DFT results

1. molybdenum mononitride [Pnma, orthorhombic], Zn at an interstitial site (Zn_i): RPBE on r2SCAN geometries (remark: not checked against measurements; the perfect host can distort, which makes this less sure) solution energy (against bulk Zn) 7.04 eV
2. moly disilicide [I4/mmm, tetragonal], P bound to the Mo vacancy, P coordinated by 7 Si and 1 Mo, vacancy formation energy included, P referenced to P2 gas and removed Mo to elemental Mo: r2SCAN (remark: not checked against measurements; vacancy energies converge slowly with the cell's size in this crystal) solution energy (without zero-point energy) 4.93 eV, solution energy (with zero-point energy) 4.96 eV
3. tantalum disilicide [P6222, hexagonal], Ca incorporated on the Si sublattice (Ca_Si), Δμi ≤ 0 and vacancy E_f ≥ 0 as the only bounds on the rich limits, no limits from other compounds: r2SCAN (remark: not checked against measurements) solution energy (Ta-rich, Ca from bulk Ca) 2.89 eV, solution energy (Si-rich, Ca from bulk Ca) 3.58 eV
4. NbAl3 [I4/mmm], Be on Al's site, the lowest of the inequivalent sites, rich limits set by the pure elements or spontaneous vacancies, ignoring other compounds: PBEsol on r2SCAN geometries (remark: not checked against measurements) solution energy (Nb-rich, Be from bulk Be) 0.16 eV, solution energy (Al-rich, Be from bulk Be) 0.72 eV
5. interstitial Sr in organosilicate glass (SiCOH) where methyl groups number one-third of the Si atoms, q = +2, midgap Fermi level, mean over the most stable site in each supercell: HSE06 on r2SCAN geometries (remark: not checked against measurements; the glass is a bond-switching model) solution energy (against a free Sr atom) -3.48 eV
6. Ti2AlC [P63/mmc], N trapped at a vacancy of Ti, N next to 2 Al and 2 Ti, one Al atom moved from its own site to a site of Ti, including the vacancy's formation, N taken from NH3 with release of H2, removed Ti referred to the pure element: RPBE on rescaled r2SCAN geometries (remark: not checked against measurements) solution energy (without zero-point energy) 4.02 eV, solution energy (with zero-point energy from r2SCAN) 3.60 eV
7. WC [P-6m2], interstitial In: PBEsol on r2SCAN geometries (remark: not checked against measurements; it pushes an atom of C off its site) solution energy (against bulk In) 14.14 eV
8. CoSi [P213], interstitial B, most stable site, B next to 3 Si and 4 Co, B taken from B2H6 with release of H2: r2SCAN+rVV10 on rescaled r2SCAN geometries (remark: not checked against measurements) solution energy (without zero-point energy) 3.01 eV, solution energy (with zero-point energy from r2SCAN) 2.70 eV
9. Ni2Al3 [P-3m1], I trapped at a vacancy of Ni, I next to 4 Ni and 5 Al, one Al atom moved from its own site to a site of Ni, including the vacancy's formation, I taken from HI with release of H2, removed Ni referred to the pure element: r2SCAN+rVV10 on rescaled r2SCAN geometries (remark: not checked against measurements) solution energy (without zero-point energy) 5.05 eV, solution energy (with zero-point energy from r2SCAN) 5.07 eV
10. Ni atom dissolved interstitially in amorphous Ni50Ta50, initial guess: largest voids, structure relaxed, mean across sites: RPBE on r2SCAN geometries (remark: not checked against measurements; a learned potential made the glass) solution energy (against bulk Ni) -0.09 eV
11. V atom dissolved interstitially in amorphous Si3N4, q = +2, midgap Fermi level, mean over the most stable site in each supercell: PBEsol on r2SCAN geometries (remark: not checked against measurements; a learned potential made the glass; the guest binds to a flaw of the glass in some cells) solution energy (against bulk V) 1.40 eV, solution energy (against a free V atom) -4.58 eV
12. N2TaTi [I41/amd, tetragonal], Mg at an interstitial site (Mg_i), chemically ordered alloy: optB86b-vdW on r2SCAN geometries (remark: not checked against measurements; a lower, disordered structure isn't counted; it pushes an atom of Ti off its site) solution energy (against bulk Mg) 7.79 eV
13. ZrC [Fm-3m], interstitial In: PBEsol on r2SCAN geometries (remark: not checked against measurements; it pushes an atom of C off its site) solution energy (against bulk In) 8.03 eV
14. Ta2AlC [P63/mmc], Sb on Al's site: RPBE on r2SCAN geometries (remark: not checked against measurements) solution energy (against bulk Sb and bulk Al) 1.04 eV
15. Ta4N3 [I4/mmm], Pt on N's site, vacancy-ordered rock-salt structure, the lowest of the inequivalent sites: optB86b-vdW on r2SCAN geometries (remark: not checked against measurements) solution energy (against bulk Pt and N2) 6.81 eV
16. trinickel silicide [Pm-3m, cubic], Be at an interstitial site (Be_i): r2SCAN (remark: not checked against measurements) solution energy (against bulk Be) 2.36 eV
17. Ni atom dissolved interstitially in amorphous InGaZnO4, q = +3, midgap Fermi level, mean over the most stable site in each supercell: r2SCAN (remark: not checked against measurements; a learned potential made the glass) solution energy (against bulk Ni) -1.16 eV, solution energy (against a free Ni atom) -5.75 eV
18. zirconium disilicide [Cmcm, orthorhombic], vanadium incorporated on the Zr sublattice, Δμi ≤ 0 and vacancy E_f ≥ 0 as the only bounds on the rich limits, no limits from other compounds: RPBE on r2SCAN geometries (remark: not checked against measurements) solution energy (Zr-rich, V from bulk V) 1.59 eV, solution energy (Si-rich, V from bulk V) -0.07 eV
19. interstitial Rh in amorphous SiBCN containing 8% H, q = -1, midgap Fermi level, mean over the most stable site in each supercell: r2SCAN (remark: not checked against measurements; the glass is a bond-switching model; the guest binds to a flaw of the glass in some cells; the glass settled further in some cells) solution energy (against bulk Rh) 0.22 eV, solution energy (against a free Rh atom) -5.19 eV
20. an extra Ti atom in organosilicate glass (SiCOH) with two methyl groups to three Si, charge +1, Fermi level at mid-gap, mean over cells' lowest sites: DD-PBE0 on r2SCAN geometries (remark: not checked against measurements; the glass is a bond-switching model) solution energy (against a free Ti atom) -3.15 eV
21. titanium mononitride [Fm-3m, cubic], Os incorporated on the Ti sublattice (Os_Ti): PBEsol on r2SCAN geometries (remark: not checked against measurements) solution energy (against bulk Os and bulk Ti) 5.87 eV
22. Mg atom dissolved interstitially in amorphous Ta40W35Si25, initial guess: largest voids, structure relaxed, mean across sites: r2SCAN (remark: not checked against measurements; a learned potential made the glass; the glass settled further at some sites) solution energy (against bulk Mg) 2.03 eV
23. titanium monosilicide [Pnma, orthorhombic], Li incorporated on the Si sublattice (Li_Si), Δμi ≤ 0 and vacancy E_f ≥ 0 as the only bounds on the rich limits, no limits from other compounds: RPBE on r2SCAN geometries (remark: not checked against measurements) solution energy (Ti-rich, Li from bulk Li) 0.50 eV, solution energy (Si-rich, Li from bulk Li) 1.98 eV
24. extra rhodium atom in phosphosilicate glass with a 1:8 P-to-Si ratio, q = -1, midgap Fermi level, mean over the most stable site in each supercell: r2SCAN+rVV10 on r2SCAN geometries (remark: not checked against measurements; the glass is a bond-switching model) solution energy (against bulk Rh) 4.19 eV, solution energy (against a free Rh atom) -1.60 eV
25. platinum [Fm-3m, cubic], vacancy-trapped sulfur, S coordinated by 8 Pt, vacancy formation energy included, S from H2S releasing H2: RPBE on rescaled r2SCAN geometries (remark: not checked against measurements; run without spin, though r2SCAN would give the crystal moments) solution energy (without zero-point energy) 1.46 eV, solution energy (with zero-point energy from r2SCAN) 1.38 eV
26. purple gold [Fm-3m, cubic], W incorporated on the Au sublattice (W_Au): PBEsol on r2SCAN geometries (remark: not checked against measurements) solution energy (against bulk W and bulk Au) 3.69 eV
27. Ir atom dissolved interstitially in amorphous Si4O5N2, net charge 0, mean of per-cell minimum-energy sites: PBEsol on r2SCAN geometries (remark: not checked against measurements; a learned potential made the glass) solution energy (against bulk Ir) 2.90 eV, solution energy (against a free Ir atom) -5.48 eV
28. Ir atom dissolved interstitially in amorphous GeSe, q = -1, midgap Fermi level, mean over the most stable site in each supercell: r2SCAN+rVV10 on r2SCAN geometries (remark: not checked against measurements; a learned potential made the glass) solution energy (against bulk Ir) -0.59 eV, solution energy (against a free Ir atom) -8.16 eV
29. dinickel silicide [Pnma, orthorhombic], vanadium incorporated on the Ni sublattice, most stable of the symmetry-inequivalent sites: PBEsol on r2SCAN geometries (remark: not checked against measurements) solution energy (against bulk V and bulk Ni) 0.77 eV
30. titanium disilicide [Cmcm, orthorhombic], vanadium at an interstitial site: RPBE on r2SCAN geometries (remark: not checked against measurements) solution energy (against bulk V) 2.46 eV
31. iridium monosilicide [Pnma, orthorhombic], vanadium incorporated on the Ir sublattice: r2SCAN (remark: not checked against measurements) solution energy (against bulk V and bulk Ir) 0.62 eV
32. Ga atom dissolved interstitially in amorphous Pd80Si20, initial guess: largest voids, structure relaxed, mean across sites: r2SCAN (remark: not checked against measurements; a learned potential made the glass) solution energy (against bulk Ga) -0.92 eV